Calculated properties

GGA-PBEsol predicts that Br randomly substituted for Cu in Cu (copper) in Fm-3m (2.9 defects per 100 lattice sites) has a minimum interatomic distance r_min for Br-Br pairs of 2.94 Å, a shortest Br–Cu distance of 2.38 Å and a minimum interatomic distance r_min for Cu-Cu pairs of 2.33 Å.